{"compound": "tetragonal Mg2SiSe4", "space_group": "I-4", "method": "r2SCAN+rVV10", "magnetization M [μB per atom]": 0.0}